Computed values

With r²SCAN+rVV10 shifted to the HSE06 gap, we obtain for hexagonal W$_{2}$TeS$_{3}$ in P$\bar{6}$m2 a static refractive index n(0) of 3.66, a high-frequency dielectric constant ε$_{∞}$ of 13.4, a refractive index at 589 nm of 3.86, a long-wavelength Δn of 0.851, a birefringence at 589 nm of 0.714 and an optical absorption edge at 1 μm⁻¹ (direct transitions only) of 1.10 eV.